Computed values

PBEsol predicts that the band of the O-H stretch of OH bonded to Si (one mode per cell) at the reacting site before the step Y-O-H* + HfCl4 → Y-O-HfCl3* + HCl (earlier: YCp3 binds at O-H and loses Cp as CpH, then H2O replaces the grafted group's Cp with OH, releasing CpH (twice)) on Q³ α-cristobalite SiO2(101) surface (4.9 SiOH nm⁻²) (1.6 nm² cell) (remark: one OH had gained or lost an atom beforehand, which the equation doesn't show) has an avg. bond length (stretching bonds) of 0.976 Å.